A sheet of MnFeBr4 (+2% uniaxial strain in its plane, at right angles to a shortest lattice vector) was studied in DFT-LDA, where its density of states at the Fermi level equals 1.099 states/eV per atom, its spin polarisation near the Fermi level equals -99.99 % and its largest spin moment on one atom equals 4.326 μB. Within TPSS, AgAl (P-6m2) (-2% (0001) biaxial strain) is found to have a density of states within about 0.2 eV of the Fermi level of 0.240 states/eV per atom, a mean Fermi velocity of 10.03 10⁵ m/s and a mean in-plane stress, positive in tension of -3.395 GPa. BaPdZnAs₂ (C2/m) was studied in PW91 (remark: doubtful: it includes the strain energy of another functional's geometry), where its energy of formation equals -0.67 eV/atom. Within PET-OMat-S+D3(BJ) (machine-learned potential), ZrGeSi₄N₈ (Pm) (+2% uniaxial strain parallel to [001]) is found to have a volume of 11.9 Å³/atom. Within GGA-PBEsol, CsGe₃P₃ (Pmc2₁) (remark: doubtful: it includes the strain energy of another functional's geometry) is found to have an energy of formation of -0.20 eV/atom. Within PET-OMat-S (machine-learned potential), WNb (Pm-3m) (at 4 GPa) is found to have a bulk modulus of 244 GPa. Within MACE-MPA-0 (machine-learned potential), ScAl₃N₄ (P-43m) is found to have an energy of formation of -1.42 eV/atom. AgCu₂Sb (P3m1) (+0.75% uniaxial strain parallel to [11-20]) was studied in GGA-PBE, where its density of states within about 0.4 eV of the Fermi level equals 0.368 states/eV per atom, its energy relative to the unstrained cell equals 0.114 meV/atom and its uniaxial stress, positive in tension equals 0.230 GPa.